* CuOs2F12 in P-1: r2SCAN+U+rVV10 energy of formation -1.96 eV/atom
* Cs3Rb2TlCl6 in C2/m: r2SCAN+rVV10 energy of formation -2.10 eV/atom
* Ti6Fe5Rh in Cmmm: r²SCAN energy of formation -0.33 eV/atom
* ZrCoCu2 in I4/mmm: r²SCAN energy of formation -0.08 eV/atom
* Sr2Rh3AgSb4 in P-4m2: r²SCAN energy of formation -0.69 eV/atom
* Cs2PdF6 in Fm-3m: r²SCAN energy of formation -2.36 eV/atom
* InAl3Te4 in P63mc: r2SCAN+rVV10 energy of formation -0.43 eV/atom
* TiPd9Zn2 in P4/mmm: r²SCAN energy of formation -0.45 eV/atom
* C17H19NO2 in P21: r2SCAN+rVV10 energy of formation -0.16 eV/atom
* perovskite BaSnO3: r²SCAN energy of formation -2.46 eV/atom
* Heusler Pd2ZrAl in Fm-3m: r²SCAN energy of formation -0.83 eV/atom
* Na3BiV2O8 in P21/c: r²SCAN energy of formation -2.27 eV/atom